Computed values

Formula & Symmetry & System & Theory & Result \\
\hline
In2Ga2Se3Te & - & neutral Ga vacancy (next to 1 In, 1 Se and 2 Te) in a sheet, 32-atom cell & DFT-r2SCAN & height between the outermost atoms 5.303 Å; mean outward shift of the defect site's first shell of neighbours -0.574 Å; largest shift of a host atom 1.138 Å \\
InSb5Se4Te5 & - & neutral In antisite on the Te site (site 3 of 5) in a sheet, 30-atom supercell & DFT-r2SCAN & height between the outermost atoms 8.437 Å; mean outward shift of the defect site's first shell of neighbours -0.082 Å; largest shift of a host atom 0.502 Å \\
Hf2ZrTiTe8 & - & neutral Te vacancy defect (next to 2 Hf and 1 Ti) in a sheet, 36-atom supercell & DFT-r2SCAN & height between the outermost atoms 3.723 Å; mean outward shift of the defect site's first shell of neighbours 0.387 Å; largest shift of a host atom 0.437 Å \\
HfZr2TiS8 & - & neutral S vacancy defect (site 8 of 8) in a sheet, 36-atom supercell & DFT-r2SCAN & height between the outermost atoms 3.127 Å; mean outward shift of the defect site's first shell of neighbours 0.365 Å; largest shift of a host atom 0.383 Å \\
NbMo2SSe5 & - & neutral Nb-on-Mo antisite (next to 6 Se) in a sheet, 27-atom cell & DFT-r2SCAN & height between the outermost atoms 3.433 Å; mean outward shift of the defect site's first shell of neighbours 0.045 Å; largest shift of a host atom 0.084 Å \\
PtTa2S2Se4 & - & P substituting for Se (3-fold site) in a sheet, 12.5% P & DFT-r2SCAN & height between the outermost atoms 3.650 Å; mean distance from the doped site to its 3 nearest neighbours 2.480 Å; change in area per atom -1.224 % \\
HfSSe & - & neutral S vacancy defect in a sheet, 36-atom supercell & DFT-r2SCAN & height between the outermost atoms 3.240 Å; mean outward shift of the defect site's first shell of neighbours 0.398 Å; largest shift of a host atom 0.399 Å \\
ZrTiSe2Te2 & - & neutral Se vacancy in a sheet, 36-atom cell & DFT-r2SCAN & height between the outermost atoms 3.593 Å; mean outward shift of the defect site's first shell of neighbours 0.416 Å; largest shift of a host atom 0.451 Å \\
HoSI & Pmmn, no. 59 & two-dimensional structure, 1 layer thick & rVV10 & height between the outermost atoms 6.709 Å; lattice constant a 4.228 Å \\
VMoNbS6 & - & neutral S vacancy (next to 1 Nb and 2 V) in a sheet, 27-atom cell & DFT-r2SCAN & height between the outermost atoms 3.196 Å; mean outward shift of the defect site's first shell of neighbours 0.179 Å; largest shift of a host atom 0.586 Å \\
Ta2Mo3S10 & - & neutral Mo antisite on the Ta site (site 2 of 2) in a sheet, 30-atom supercell & DFT-r2SCAN & height between the outermost atoms 3.110 Å; mean outward shift of the defect site's first shell of neighbours -0.035 Å; largest shift of a host atom 0.044 Å \\
MnS2 & - & neutral S vacancy in a sheet, 36-atom cell & DFT-r2SCAN & height between the outermost atoms 2.736 Å; mean outward shift of the defect site's first shell of neighbours 0.187 Å; largest shift of a host atom 0.199 Å \\